At the HSE06 hybrid DFT level, an orthorhombic Zn5Pd6Y(010) slab (Cmmm) (6.2 Å film) shows a work function of 4.26 eV.

According to HSE06 hybrid DFT, the Ru(Bi) defect in trigonal Bi2SrO6 (P-31m) (25% Ru) (remark: doubtful: differences from other cells or methods may come from unequal k-meshes, smearings or other settings) has a largest spin moment on one atom of 1.801 μB.

At the optB88-vdW level, the Pt(Fe) defect in cubic Al3Fe2Si (Fd-3m) (1 in 8) shows a density of states within about 0.4 eV of the Fermi level of 0.562 states/eV per atom, a net spin moment of the cell of 0.018 μB and a largest spin moment on one atom of 0.004 μB.

At the PBEsol+DMFT level, the V(Nb)^{0} defect (site 2 of 2) in trigonal Nb2Ta4C3 (P3m1) (36-atom cell) shows a largest lasting moment of a d shell in the paramagnet of 0.061 μB and a largest instantaneous moment of a d shell of 1.681 μB.

At the r2SCAN meta-GGA level, a 2D slab of TiZrHf3Se9Cl (middle pair) (remark: doubtful: it includes the strain energy of another functional's geometry) shows an interaction energy of the pair (negative for attraction) of 0.319 eV.

At the HSE06 hybrid DFT level, the (11-20) surface of BaFeO6I (P312) (5.2 Å film) (remark: not the ground state; doubtful: the cell isn't fully relaxed) shows an ionization potential of 6.84 eV.

According to DFT (PBEsol), the (010) surface of FeCr2Se4 (C2/m) (9.0 Å film) has a surface energy of 0.85 J/m².

At the DFT (PBEsol) level, the V(Al)^{0} defect (next to 1 Al and 11 Ga) in monoclinic Al3Ga8 (C2/m) (44-atom cell) shows a density of states within about 0.4 eV of the Fermi level of 0.382 states/eV per atom.

According to DFT (PBEsol), Ag3Cd2BiO6 (C2/m) has a density of states within about 0.4 eV of the Fermi level of 0.243 states/eV per atom, a shear modulus (Hill average) of 21.52 GPa, a Young's modulus (Hill average) of 60.29 GPa, a Poisson's ratio (Hill average) of 0.401, a longitudinal speed of sound in a polycrystal of 4.133 km/s and a transverse speed of sound in a polycrystal of 1.683 km/s.

At the HSE06 hybrid DFT level, a tetragonal Ti2Ba3O6(101) slab (I4/mmm) (7.8 Å film) shows a density of states within about 0.2 eV of the Fermi level of 0.442 states/eV per atom.

According to PBEsol+D3(BJ), ZnInPS (R3m) has a calculated widest gap near the Fermi level of 0.683 eV and a calculated gap between filled and empty levels of 0.683 eV.

According to HISS, the V(Al)^{0} defect in orthorhombic AlBP2 (Pmn2_1) (32-atom cell) has a calculated widest gap near the Fermi level of 1.046 eV, a calculated gap between filled and empty levels of 1.046 eV, a net spin moment of the cell of 1 μB and a largest spin moment on one atom of 0.330 μB.

At the r2SCAN+rVV10 level, a trigonal Ga2CuNi3Zr2(11-20) slab (P3m1) (4.1 Å film) shows a density of states within about 0.2 eV of the Fermi level of 0.780 states/eV per atom.

At the DFT (PBEsol) level, tetragonal Ni2HfSi2 (P4/nmm) shows a lowest optical phonon at the zone centre (negative if imaginary) of 87.02 cm⁻¹.

At the r2SCAN meta-GGA level, the V(Te)^{0} defect in a sheet of ZrSeTe (48-atom cell) shows a work function of 4.81 eV.

At the DFT (PBEsol) level, Pb4S3Se (Cmmm) shows a calculated gap between filled and empty levels of 0.119 eV.

According to r2SCAN+D3(BJ), triclinic ordered SiTe0.25S1.75 (P1) has a shear modulus (Hill average) of 7.21 GPa, a Young's modulus (Hill average) of 18.63 GPa and a Poisson's ratio (Hill average) of 0.292.

According to r2SCAN meta-GGA, monoclinic ordered Zr0.5Ti0.5N (C2/m) has a volume of 10.9 Å³ per atom.

At the EAM (force field) level, tetragonal AlCoFe4 (P4/mmm) (remark: doubtful: it relaxed to a cell whose proportions differ from the given one's by over 8%) shows a volume of 12.1 Å³ per atom.

At the PET-OMat-S (machine-learned potential) level, the Co(Pd) defect (12-fold site) in monoclinic Pd5La3Si (C2/m) (1 in 20) shows a substitution energy of 1.47 eV.

According to DFT (PBEsol), a trigonal CuAg3Co2(11-20) slab (P3m1) (8.1 Å film) has a mean distance to the nearest neighbour of 2.464 Å, a distance between the film's outermost nuclei of 7.174 Å and a shortest distance between two atoms of 2.196 Å.

At the DFT (PBEsol) level, monoclinic Sn2Hf2Ge4SO15 (Cm) (far pair) shows a calculated widest gap near the Fermi level of 0.932 eV and a calculated gap between filled and empty levels of 0.932 eV.

According to HSE06 hybrid DFT, a neutral Nb-on-Pd antisite in NbPdGe (P-62m) (27-atom cell, from the pure elements) (remark: doubtful: it includes the strain energy of another functional's geometry) has a defect formation energy of -0.20 eV.

At the PET-MAD-S 1.6 (machine-learned potential) level, the v(V)^{0} defect (site 3 of 5) in orthorhombic CuV12Ge3 (Pmmm) (32-atom cell, from the pure elements) shows a defect formation energy of 2.25 eV.

According to HSE06 hybrid DFT, the Sb(Sc)^{0} defect (site 2 of 3) in orthorhombic Sc5Sb4Se (Immm) (30-atom cell, from the pure elements) (remark: doubtful: it includes the strain energy of another functional's geometry) has a defect formation energy of 3.58 eV.

According to HSE06 hybrid DFT, the V(Cd)^{0} defect (site 5 of 7) in rhombohedral Cd7STe6 (R3m) (42-atom cell, from the pure elements) (remark: doubtful: it includes the strain energy of another functional's geometry) has a defect formation energy of 3.77 eV.

At the MACE-MPA-0+D3(BJ) (machine-learned potential) level, TiPtS3Se (Cm) shows a shear modulus (Hill average) of 23.19 GPa, a Young's modulus (Hill average) of 58.94 GPa and a Poisson's ratio (Hill average) of 0.271.

At the DFT (PBEsol) level, monoclinic Ni2ZrHf2Si3 (C2/m) shows a density of states within about 0.4 eV of the Fermi level of 0.533 states/eV per atom, a shear modulus (Hill average) of 98.98 GPa, a Young's modulus (Hill average) of 250.4 GPa and a Poisson's ratio (Hill average) of 0.265.

According to DFT (PBEsol), the Al(Sn) defect in paolovite (SnPd2) (1 in 8) has a substitution energy of -0.77 eV.

At the DFT (PBEsol) level, a slab cut parallel to the (110) plane of YSi2 (about 8 Å thick, with La for the outermost Y) shows a density of states within about 0.2 eV of the Fermi level of 0.441 states/eV per atom.

At the HSE06 hybrid DFT level, Lu substituting for V in AlB2-type VB2 (P6/mmm) (1 in 8) shows a substitution energy of 1.22 eV.

According to DFT-LDA, the V(Co)^{0} defect in tetragonal Ga5Co (I4/mcm) (24-atom cell, Co-rich) (remark: doubtful: it includes the strain energy of another functional's geometry) has a defect formation energy of 1.70 eV.